Calculated properties

1. tetragonal La₂MgNi₄Sn₃ in P-4m2: r2SCAN electrons per atom (filled shells, Sn 5s) 1.4, band centre from the Fermi level (filled shells, Sn 5s) -7.74 eV, electrons per atom (filled shells, Sn 5p) 3.1, band centre from the Fermi level (filled shells, Sn 5p) -2.73 eV
2. orthorhombic Hf₆CoPt₂ in Amm2: r2SCAN interband ε2 (0.5 eV) 102, interband ε2 (0.75 eV) 64, interband ε2 (1 eV) 47, interband ε2 (1.25 eV) 33, interband ε2 (1.5 eV) 24, interband ε2 (2 eV) 18
3. monoclinic Na₂Li₂PaSe₄ in C2/m: r2SCAN energy above hull 58 meV/atom, cohesive energy 3.91 eV/atom, density 4.55 g/cm³, formation energy with spin-orbit coupling -1.490 eV/atom
4. cubic Co₂Pt₂O₇ in Fd-3m: r2SCAN+U reflectance (450 nm) 18 %, reflectance (550 nm) 13 %, reflectance (633 nm) 14 %, reflectance (650 nm) 16 %
5. hexagonal BaZr₃N₄ in P6₃/mmc: r2SCAN electrons per atom (filled shells, Ba 5p) 5.9, band centre from the Fermi level (filled shells, Ba 5p) -13.85 eV, electrons per atom (filled shells, Zr 4d) 2.3, band centre from the Fermi level (filled shells, Zr 4d) -4.23 eV, electrons per atom (filled shells, N 2p) 4.2, band centre from the Fermi level (filled shells, N 2p) -4.32 eV
6. monoclinic BaSn₂F₁₀ in C2/c: r2SCAN field gradient Vzz (Ba) -3.54 ×10²¹ V/m², field gradient's asymmetry (Ba) 0.52, quadrupole coupling size (Ba) 20.2 MHz, highest NQR line (Ba) 10.6 MHz, field gradient Vzz (Sn) -8.36 ×10²¹ V/m², field gradient's asymmetry (Sn) 0.73
7. tetragonal CuAgAl in I4mm: r2SCAN field gradient Vzz (Cu) -0.87 ×10²¹ V/m², field gradient's asymmetry (Cu) 0.00, quadrupole coupling size (Cu) 4.60 MHz, highest NQR line (Cu) 2.30 MHz, field gradient Vzz (Ag) -3.27 ×10²¹ V/m², field gradient's asymmetry (Ag) 0.00
8. monoclinic BaSnO₃ in C2/c: r2SCAN electron mass (normal to the ab plane) 0.37 m_e, electron mass (along b) 0.48 m_e, electron mass (along a) 0.51 m_e [experimental value: BaSnO3 (cubic perovskite, Pm-3m): electron mass = 0.19 m_e (film, 1.6e+19 carriers per cm³, at or below this carrier density)]
9. tetragonal Ca₃AgSn₁₂ in P4/mmm: r2SCAN colour CIELAB (L*) 93, colour CIELAB (a*) -1, colour CIELAB (b*) 3, colour CIELAB (C*) 3
10. orthorhombic PdCuAg₂ in Pmma: r2SCAN field gradient Vzz (Pd) 2.48 ×10²¹ V/m², field gradient's asymmetry (Pd) 0.46, quadrupole coupling size (Pd) 39.6 MHz, highest NQR line (Pd) 11.4 MHz, field gradient Vzz (Cu) -1.10 ×10²¹ V/m², field gradient's asymmetry (Cu) 0.97
11. BaMg2O3 in Immm: r2SCAN gap slope with pressure -0.7 meV/GPa, calculated gap slope with log volume 0.08 eV, calculated least direct gap slope with log volume -3.48 eV, hydrostatic bulk modulus 116 GPa
12. hexagonal Mg₇In₄ in P-6m2: r2SCAN calculated band gap 0.00 eV
13. tetragonal Y₂ScCu₃ in P4/mmm: r2SCAN plasma frequency 4.97 eV, rms Fermi velocity 5.69 ×10⁵ m/s, resistivity times mean free path 11.7 ×10⁻¹⁶ Ω m², lowest plasma frequency 4.45 eV, highest plasma frequency 5.21 eV, resistivity times mean free path along best axis 10.4 ×10⁻¹⁶ Ω m²
14. triclinic KMnAs₂O₇ in P-1: r2SCAN+U mean Bader charge (K) 0.90 e, mean Bader charge (Mn) 1.95 e, mean Bader charge (As) 2.81 e, mean Bader charge (O) -1.21 e
15. orthorhombic La₄Ni₃Si in Pmm2: r2SCAN colour CIELAB (L*) 78, colour CIELAB (a*) 0.00, colour CIELAB (b*) 1, colour CIELAB (C*) 1
16. orthorhombic Ca₂CuGeSi₂ in Fmmm: r2SCAN electrons per atom (filled shells, Cu 3d) 9.8, band centre from the Fermi level (filled shells, Cu 3d) -3.58 eV, electrons per atom (filled shells, Ge 4s) 1.4, band centre from the Fermi level (filled shells, Ge 4s) -9.09 eV, electrons per atom (filled shells, Ge 4p) 3.6, band centre from the Fermi level (filled shells, Ge 4p) -2.96 eV
17. cubic BiCu₆O₈ in Fm-3m: HSE06 sizes of the largest moments within atomic spheres (Cu) 0.71 μB, sizes of the largest moments within atomic spheres (O) 0.16 μB, sizes of the largest moments within atomic spheres (Bi) 0.14 μB
18. cubic MgB₁₂ in Fm-3m: r2SCAN mean Bader basin volume (Mg) 5.4 Å³, mean Bader basin volume (B) 8.1 Å³
19. tetragonal CsCdP in P4/nmm: r2SCAN+rVV10 formation energy -0.49 eV/atom
20. rhombohedral YAmO₄ in R-3m: r2SCAN calculated band gap 0.00 eV
21. tetragonal CrZn₂Al in P4/mmm: r2SCAN mean Bader charge (Cr) 0.35 e, mean Bader charge (Zn) -0.55 e, mean Bader charge (Al) 0.74 e
22. monoclinic Ba₄Mg₃Au₂ in C2/m: r2SCAN nearest neighbours (Mg–Au) 2.79 Å, nearest neighbours (Ba–Au) 3.40 Å
23. orthorhombic AuSeBr in Pnma: r2SCAN+rVV10 electron mass (along c) 0.33 m_e, electron mass (along b) 0.68 m_e, electron mass (along a) 1.6 m_e
24. CoRhGa2 in P4/mmm: r2SCAN unscreened plasma energy of free electrons 4.10 eV, lowest plasmon 18.45 eV, sunlight absorbed by an opaque piece 47 %, daylight through a 10 nm film 29 %, mean interband ε2 from 800 to 2500 nm 27
25. trigonal TlSrTbBr₆ in P-31c: r2SCAN+rVV10 (remark: 4f levels left out) energy above hull 39 meV/atom, density 4.60 g/cm³, formation energy with spin-orbit coupling -1.920 eV/atom
26. cubic MgPdAuSn in F-43m: r2SCAN elastic constant (C11) 116 GPa, elastic constant (C12) 102 GPa, elastic constant (C44) 46.4 GPa
27. trigonal Rb₂InRhO₄ in P-3m1: HSE06 calculated least direct gap 3.12 eV, calculated band gap with spin-orbit coupling 3.11 eV
28. monoclinic Cr₂OSe in P2₁/m: r2SCAN electron effective mass 1.30 m_e
29. orthorhombic K₂NaTlP₂ in Ibam: r2SCAN + SOC valence spin splitting 0.00 meV, valence spin splitting coefficient α 0.00 eV Å, conduction spin splitting 0.00 meV, conduction spin splitting coefficient α 0.00 eV Å
30. trigonal Mn₃ZnCN in P-3m1: r2SCAN resistivity times mean free path along worst axis 42.5 ×10⁻¹⁶ Ω m²
31. triclinic KZn(HPO₄)(H₂PO₄)·H₂O in P-1: r2SCAN shifted to the HSE06 gap onset of direct absorption at 1 per μm 7.19 eV, calculated onset above band gap 0.67 eV, onset of direct absorption at 10 per μm 8.13 eV, direct absorption at 589 nm 0.00 per μm, efficiency of an ideal solar cell 0.5 μm thick by direct absorption 0.0 %
32. monoclinic LiSiS₂ in P2/m: r2SCAN energy above hull 32 meV/atom, cohesive energy 4.05 eV/atom, density 2.20 g/cm³